{"compound": "PdNb₂Ti₃", "space_group": "No. 123", "method": "DFT (r2SCAN)", "magnetization M [μ_B/atom]": 0.00}
{"compound": "RbWF6", "space_group": "P-1", "method": "r²SCAN+U", "incompressibility [GPa]": 18}
{"compound": "Fr₅ClF₄", "space_group": "No. 12", "method": "r²SCAN+rVV10", "energy separation between the two highest valence bands [eV]": 0.00}
{"compound": "CoSn", "space_group": "P63/mmc", "observed": "CoSn (P6/mmm): formation enthalpy = -7 kcal/mol, or -0.152 eV/atom (298 K)", "method": "DFT (r2SCAN)", "E_f [eV per atom]": 0.09}
{"compound": "BaIr2Ga3", "space_group": "Cmcm", "method": "DFT (r2SCAN)", "mean Bader atomic volume of barium [Å3]": 25.6, "mean Bader atomic volume of iridium [Å3]": 22.5, "mean Bader atomic volume of gallium [Å3]": 15.6}
{"compound": "GaZn₂Ba₈", "space_group": "No. 12", "method": "DFT (r2SCAN)", "remark": "metallic, and in good metals electrons carry most of the heat", "ratio of bulk modulus to shear modulus": 1.77, "longitudinal sound velocity [km s⁻¹]": 2.08, "transverse sound velocity [km s⁻¹]": 1.18, "average speed of sound [km s⁻¹]": 1.31, "characteristic Debye temperature Θ [K]": 110, "theoretical minimum κ_L [W m⁻¹ K⁻¹]": 0.20}
{"compound": "C₁₆H₈O₈Th", "space_group": "No. 15", "method": "r²SCAN + spin-orbit coupling", "valence-band spin splitting Δ_v [meV]": 0.00, "spin-splitting coefficient α_VB [eV Å]": 0.00, "magnitude of the conduction-band spin splitting [meV]": 0.00, "coefficient α of the linear-in-k spin splitting in the conduction band [eV Å]": 0.00}
{"compound": "PtY₆S₅", "space_group": "No. 12", "method": "DFT (r2SCAN)", "Y 4d partial density of states at the Fermi level per eV per Y atom": 0.41, "Pt 5d partial density of states at the Fermi level per eV per Pt atom": 0.066, "S 3p partial density of states at the Fermi level per eV per S atom": 0.045}